* amorphous oxide of Ga and Zn in the atomic ratio 1:1, O atom (neighbours Ga at 1.82 Å (which has 4 O), Ga at 1.85 Å (3 O), Zn at 1.90 Å (4 O); 3.31 Å from the defect) at an O vacancy holding one H (charge 0; as H on metal; the missing O was bonded to 3 Ga; nearest metals Ga at 1.9 Å, Ga at 2.0 Å, Ga at 2.4 Å, Zn at 2.9 Å and Zn at 3.4 Å): HSE06 on r2SCAN geometries (remark: a learned potential made the glass; it may ionize in a larger cell; this form is never the stable one in HSE06) s-orbital spin population in the atom's PAW sphere 0.012 electrons, p-projected spin density integrated over the atomic PAW sphere 0.034 electrons
* cubic SrTiO3 (Pm-3m) with F at 2.08% of the O positions and a dopant density of 1.0 × 10²¹ /cm³, periodic charge-neutral doping, pristine r2SCAN lattice constants, SOC not included: r²SCAN (remark: not checked against measurements; forms that distort the whole host were lower) Fermi energy measured from the bottom of the conduction band in the dopant-free host with as many added electrons and a uniform neutralizing background 0.153 eV